Compound	System	Theory	Remark	Bader charge of the reacting Si atom at the transition state [e]	Bader charge of the reacting H atom at the transition state [e]
α-cristobalite SiO2(101) slab terminated by 4.9 single Si–OH groups per nm² of surface	etch step (*O)3Si(CH3) + H2O(g) → (*O)2Si(CH3)(OH) + *OH (H2O breaking the Si-O back bond), 1.63 nm² cell	r2SCAN+rVV10	charges from the smooth valence density	3.12	0.64